Computed values

| Crystal | Space group | System | Functional | Remark | Result |
|---|---|---|---|---|---|
| aluminum nitride | - | lithium substituting for aluminum paired with lithium substituting for aluminum, most favourable atomic arrangement for each defect charge | DD-r2SCAN | the pair may not be bound; not checked against measurements | lowest principal value of the elastic dipole tensor for q = -2, EF = E_VBM (positive = expansive) -4.3 eV; elastic dipole P_mid (intermediate eigenvalue, positive for outward expansion of the crystal), charge -2, EF = VBM 18.1 eV; largest eigenvalue of the defect force-dipole tensor at charge -2, with the Fermi level at the valence band edge (positive when the defect expands the lattice) 21.3 eV |
| ordered Hf₀.₅Zr₀.₅O₂ | Pc, #7 | yttrium substituting for hafnium paired with tantalum substituting for hafnium, alloy with ordered site occupancies, energetically preferred defect structure taken separately for each charge | DFT-r2SCAN | the supercell may bias an open shell's anisotropy; not checked against measurements | lowest principal value of the elastic dipole tensor for q = -1, EF = E_VBM (positive = expansive) 4.2 eV; elastic dipole P_mid (intermediate eigenvalue, positive for outward expansion of the crystal), charge -1, EF = VBM 7.3 eV; largest eigenvalue of the defect force-dipole tensor at charge -1, with the Fermi level at the valence band edge (positive when the defect expands the lattice) 10.8 eV |
| α-alumina | - | yttrium substituting for aluminum paired with nitrogen substituting for oxygen, most favourable atomic arrangement for each defect charge | DD-r2SCAN | not checked against measurements | lowest principal value of the elastic dipole tensor for q = +1, EF = E_VBM (positive = expansive) 18.5 eV; elastic dipole P_mid (intermediate eigenvalue, positive for outward expansion of the crystal), charge +1, EF = VBM 26.7 eV; largest eigenvalue of the defect force-dipole tensor at charge +1, with the Fermi level at the valence band edge (positive when the defect expands the lattice) 33.7 eV |
| monoclinic hafnium oxide | P2₁/c, #14 | oxygen vacancy paired with lutetium substituting for hafnium, most favourable atomic arrangement for each defect charge | DD-r2SCAN | not checked against measurements | lowest principal value of the elastic dipole tensor for q = -1, EF = E_VBM (positive = expansive) 2.5 eV; elastic dipole P_mid (intermediate eigenvalue, positive for outward expansion of the crystal), charge -1, EF = VBM 4.5 eV; largest eigenvalue of the defect force-dipole tensor at charge -1, with the Fermi level at the valence band edge (positive when the defect expands the lattice) 9.3 eV |
| cubic Y2O3 | Ia-3 | Mg on Y's site next to a vacancy of Y, in the lowest form on its migration path | DFT-r2SCAN | the pair may not be bound; a rival form or path lies close; not checked against measurements | lowest principal value of the elastic dipole tensor for q = -4, EF = E_VBM (positive = expansive) 5.1 eV; elastic dipole P_mid (intermediate eigenvalue, positive for outward expansion of the crystal), charge -4, EF = VBM 6.8 eV; largest eigenvalue of the defect force-dipole tensor at charge -4, with the Fermi level at the valence band edge (positive when the defect expands the lattice) 15.7 eV |
| 4H-silicon carbide | - | arsenic substituting for silicon paired with aluminum substituting for silicon, most favourable atomic arrangement for each defect charge | DFT-HSE06 | not checked against measurements | lowest principal value of the force dipole tensor at defect charge q = 0 (positive when it dilates the crystal) 7.6 eV; intermediate eigenvalue of the elastic dipole tensor in charge state 0 (positive for lattice expansion) 7.8 eV; largest principal value of the elastic dipole tensor in charge state 0 (positive for lattice expansion) 8.0 eV |
| gallium phosphide | - | interstitial gold, at the lowest point of the migration energy curve | DFT-HSE06 | a rival form or path lies close; not checked against measurements | lowest principal value of the elastic dipole tensor for q = +1, EF = E_VBM (positive = expansive) 9.9 eV; elastic dipole P_mid (intermediate eigenvalue, positive for outward expansion of the crystal), charge +1, EF = VBM 10.7 eV; largest eigenvalue of the defect force-dipole tensor at charge +1, with the Fermi level at the valence band edge (positive when the defect expands the lattice) 18.4 eV |
| bixbyite indium oxide | - | interstitial fluorine paired with tin substituting for indium, most favourable atomic arrangement for each defect charge | DD-r2SCAN | not checked against measurements | lowest principal value of the force dipole tensor at defect charge q = 0 (positive when it dilates the crystal) 0.3 eV; intermediate eigenvalue of the elastic dipole tensor in charge state 0 (positive for lattice expansion) 5.4 eV; largest principal value of the elastic dipole tensor in charge state 0 (positive for lattice expansion) 7.0 eV |
| gallium nitride | - | sulfur substituting for nitrogen paired with fluorine substituting for nitrogen, most favourable atomic arrangement for each defect charge | DFT-HSE06 | not checked against measurements | lowest principal value of the elastic dipole tensor for q = +1, EF = E_VBM (positive = expansive) 14.8 eV; elastic dipole P_mid (intermediate eigenvalue, positive for outward expansion of the crystal), charge +1, EF = VBM 23.8 eV; largest eigenvalue of the defect force-dipole tensor at charge +1, with the Fermi level at the valence band edge (positive when the defect expands the lattice) 30.8 eV |
| silicon | - | substitutional zinc impurity paired with a substitutional carbon impurity, most favourable atomic arrangement for each defect charge | DFT-HSE06 | - | lowest principal value of the elastic dipole tensor for q = -2, EF = E_VBM (positive = expansive) -14.5 eV; elastic dipole P_mid (intermediate eigenvalue, positive for outward expansion of the crystal), charge -2, EF = VBM -14.5 eV; largest eigenvalue of the defect force-dipole tensor at charge -2, with the Fermi level at the valence band edge (positive when the defect expands the lattice) -12.1 eV |
| hafnon (hafnium silicate) | - | nickel substituting for hafnium, most favourable atomic arrangement for each defect charge | DFT-HSE06 | the supercell may bias an open shell's anisotropy; not checked against measurements | lowest principal value of the elastic dipole tensor for q = -2, EF = E_VBM (positive = expansive) 1.9 eV; elastic dipole P_mid (intermediate eigenvalue, positive for outward expansion of the crystal), charge -2, EF = VBM 2.3 eV; largest eigenvalue of the defect force-dipole tensor at charge -2, with the Fermi level at the valence band edge (positive when the defect expands the lattice) 11.0 eV |
| cubic diamond (carbon) | - | substitutional magnesium impurity paired with a substitutional beryllium impurity, most favourable atomic arrangement for each defect charge | DFT-HSE06 | - | lowest principal value of the force dipole tensor at defect charge q = 0 (positive when it dilates the crystal) 22.9 eV; intermediate eigenvalue of the elastic dipole tensor in charge state 0 (positive for lattice expansion) 34.3 eV; largest principal value of the elastic dipole tensor in charge state 0 (positive for lattice expansion) 34.3 eV |
| cubic boron arsenide | F4̄3m, #216 | boron vacancy paired with beryllium substituting for boron, most favourable atomic arrangement for each defect charge | DFT-HSE06 | the spin is unsure; the pair may not be bound; not checked against measurements | lowest principal value of the elastic dipole tensor for q = -2, EF = E_VBM (positive = expansive) -16.1 eV; elastic dipole P_mid (intermediate eigenvalue, positive for outward expansion of the crystal), charge -2, EF = VBM 10.0 eV; largest eigenvalue of the defect force-dipole tensor at charge -2, with the Fermi level at the valence band edge (positive when the defect expands the lattice) 10.7 eV |
| rock-salt tantalum carbide | - | tantalum vacancy paired with zirconium substituting for tantalum, at the lowest point of the migration energy curve | RPBE | a rival form or path lies close; not checked against measurements | P_min, lowest principal value of the elastic dipole tensor Pij (P > 0 for expansion) 0.3 eV; second-largest principal component of the elastic dipole tensor (positive if the defect expands the lattice) 1.3 eV; maximum eigenvalue of the elastic dipole tensor Pij (positive = expansive) 1.3 eV |
| zinc oxide | - | selenium substituting for oxygen, most favourable atomic arrangement for each defect charge | DD-r2SCAN | not checked against measurements | lowest principal value of the elastic dipole tensor for q = +2, EF = E_VBM (positive = expansive) 13.5 eV; elastic dipole P_mid (intermediate eigenvalue, positive for outward expansion of the crystal), charge +2, EF = VBM 24.1 eV; largest eigenvalue of the defect force-dipole tensor at charge +2, with the Fermi level at the valence band edge (positive when the defect expands the lattice) 26.5 eV |
| diamond-cubic Ge | Fd-3m | Cd on Ge's site, in its lowest form at each charge | DFT-r2SCAN | - | lowest principal value of the elastic dipole tensor for q = -1, EF = E_VBM (positive = expansive) 0.2 eV; elastic dipole P_mid (intermediate eigenvalue, positive for outward expansion of the crystal), charge -1, EF = VBM 7.4 eV; largest eigenvalue of the defect force-dipole tensor at charge -1, with the Fermi level at the valence band edge (positive when the defect expands the lattice) 7.4 eV |
| zirconium silicate | I4₁/amd, #141 | oxygen vacancy paired with fluorine substituting for oxygen, most favourable atomic arrangement for each defect charge | DD-r2SCAN | not checked against measurements | lowest principal value of the elastic dipole tensor for q = -1, EF = E_VBM (positive = expansive) -3.5 eV; elastic dipole P_mid (intermediate eigenvalue, positive for outward expansion of the crystal), charge -1, EF = VBM -1.8 eV; largest eigenvalue of the defect force-dipole tensor at charge -1, with the Fermi level at the valence band edge (positive when the defect expands the lattice) 5.1 eV |
| monoclinic zirconia | - | yttrium substituting for zirconium paired with niobium substituting for zirconium, most favourable atomic arrangement for each defect charge | DD-r2SCAN | not checked against measurements | lowest principal value of the force dipole tensor at defect charge q = 0 (positive when it dilates the crystal) 0.3 eV; intermediate eigenvalue of the elastic dipole tensor in charge state 0 (positive for lattice expansion) 2.6 eV; largest principal value of the elastic dipole tensor in charge state 0 (positive for lattice expansion) 5.3 eV |
| rhombohedral LaAlO3 | R-3c | Cl on O's site next to a vacancy of O, in the lowest form on its migration path | DFT-HSE06 | rough, as the host's stress is far from linear; the pair may not be bound; a rival form or path lies close; not checked against measurements | lowest principal value of the elastic dipole tensor for q = +3, EF = E_VBM (positive = expansive) 16.8 eV; elastic dipole P_mid (intermediate eigenvalue, positive for outward expansion of the crystal), charge +3, EF = VBM 18.5 eV; largest eigenvalue of the defect force-dipole tensor at charge +3, with the Fermi level at the valence band edge (positive when the defect expands the lattice) 26.9 eV |
| low quartz (silica) | - | gallium substituting for silicon paired with carbon substituting for silicon, most favourable atomic arrangement for each defect charge | DFT-HSE06 | the supercell may bias an open shell's anisotropy; not checked against measurements | lowest principal value of the force dipole tensor at defect charge q = 0 (positive when it dilates the crystal) -6.6 eV; intermediate eigenvalue of the elastic dipole tensor in charge state 0 (positive for lattice expansion) -0.8 eV; largest principal value of the elastic dipole tensor in charge state 0 (positive for lattice expansion) 7.2 eV |
| nickel | - | monovacancy paired with a substitutional silver impurity, at the lowest point of the migration energy curve | DFT-PBEsol | the same calculation in RPBE missed its lab check | P_min, lowest principal value of the elastic dipole tensor Pij (P > 0 for expansion) 1.0 eV; second-largest principal component of the elastic dipole tensor (positive if the defect expands the lattice) 4.4 eV; maximum eigenvalue of the elastic dipole tensor Pij (positive = expansive) 5.1 eV |
| gallium arsenide | - | interstitial antimony, at the lowest point of the migration energy curve | DFT-r2SCAN | a rival form or path lies close; this method missed its lab check | lowest principal value of the elastic dipole tensor for q = +1, EF = E_VBM (positive = expansive) 12.5 eV; elastic dipole P_mid (intermediate eigenvalue, positive for outward expansion of the crystal), charge +1, EF = VBM 15.8 eV; largest eigenvalue of the defect force-dipole tensor at charge +1, with the Fermi level at the valence band edge (positive when the defect expands the lattice) 27.1 eV |
| α-quartz germanium dioxide | - | yttrium substituting for germanium paired with nitrogen substituting for oxygen, most favourable atomic arrangement for each defect charge | DFT-r2SCAN | the supercell may bias an open shell's anisotropy; not checked against measurements | lowest principal value of the force dipole tensor at defect charge q = 0 (positive when it dilates the crystal) -0.8 eV; intermediate eigenvalue of the elastic dipole tensor in charge state 0 (positive for lattice expansion) 3.7 eV; largest principal value of the elastic dipole tensor in charge state 0 (positive for lattice expansion) 11.0 eV |
| platinum | - | monovacancy paired with a substitutional rhenium impurity, at the lowest point of the migration energy curve | RPBE | the same calculation in PBEsol missed its lab check | P_min, lowest principal value of the elastic dipole tensor Pij (P > 0 for expansion) -12.5 eV; second-largest principal component of the elastic dipole tensor (positive if the defect expands the lattice) -11.6 eV; maximum eigenvalue of the elastic dipole tensor Pij (positive = expansive) -11.6 eV |
| beta-gallium oxide | C2/m, #12 | sulfur substituting for oxygen paired with sulfur substituting for oxygen, most favourable atomic arrangement for each defect charge | DD-r2SCAN | not checked against measurements | lowest principal value of the elastic dipole tensor for q = +2, EF = E_VBM (positive = expansive) 13.2 eV; elastic dipole P_mid (intermediate eigenvalue, positive for outward expansion of the crystal), charge +2, EF = VBM 25.7 eV; largest eigenvalue of the defect force-dipole tensor at charge +2, with the Fermi level at the valence band edge (positive when the defect expands the lattice) 36.7 eV |
| hexagonal lanthanum oxide | P3̄m1, #164 | strontium substituting for lanthanum paired with silicon substituting for lanthanum, most favourable atomic arrangement for each defect charge | DFT-r2SCAN | not checked against measurements | lowest principal value of the force dipole tensor at defect charge q = 0 (positive when it dilates the crystal) -11.5 eV; intermediate eigenvalue of the elastic dipole tensor in charge state 0 (positive for lattice expansion) -10.3 eV; largest principal value of the elastic dipole tensor in charge state 0 (positive for lattice expansion) 2.6 eV |